HfF₄ (1̄11), reaction Hf* + 4 F* + CH4(g) → Hf vacancy + HfF3(CH3)(g) + HF(g) at a top Hf atom (originally bonded to 6 F), A = 1.78 nm² per surface cell by ωB97M-V//r²SCAN+rVV10 (remark: r2SCAN+rVV10 missed its lab check on which materials etch) => net reaction energy per atom removed 5.15 eV
ordered inverse spinel zinc orthostannate [No. 91], Li_Zn, substitutional site 4a, coordination number 6 with O ligands, mean bond length at the site 2.12 Å by DD-RSH-CAM (remark: the host's gap may be too wide; this method missed its lab check) => (0/−) acceptor level above the valence band 1.92 eV, (0/−) acceptor level below the conduction band 2.86 eV
N on Si's site near the interface of pseudomorphic Si0.75Ge0.25 on Si(001), 3.1 Å inside the Si₀.₇₅Ge₀.₂₅ layer from interface no. 1, 4-fold Si coordination by HISS (remark: one site in one model; shallow levels aren't counted) => equilibrium trap charge state with the Fermi level at Ev of Si₀.₇₅Ge₀.₂₅ 1 e, q (EF at Si₀.₇₅Ge₀.₂₅ CBM) -1 e
Ta(CH₂)(CH₃)₂Cl₂ + CH₄ abstraction channel of the gas-phase Ta(CH₃)₃Cl₂ + CH₃ reaction by transition-state theory with Eckart tunneling on r²SCAN-D4//ωB97X-D3(BJ) (remark: not checked against measurements) => log10 k at 100 °C (high-pressure limit, k in cm³ molecule⁻¹ s⁻¹) -15.3, log10 k at 200 °C (high-pressure limit, k in cm³ molecule⁻¹ s⁻¹) -14.8, log10 k at 300 °C (high-pressure limit, k in cm³ molecule⁻¹ s⁻¹) -14.4, log10 k at 400 °C (high-pressure limit, k in cm³ molecule⁻¹ s⁻¹) -14.0